compound; space group; method; highest phonon frequency [cm-1]; highest longitudinal phonon frequency at gamma [cm-1]; mean phonon frequency [cm-1]; Debye temperature of the mean phonon frequency [K]; widest phonon gap [cm-1]; zero point energy [meV/atom]
NbS3-I; P-1; r²SCAN+rVV10; 590; 581; 267; 513; 163; 49.7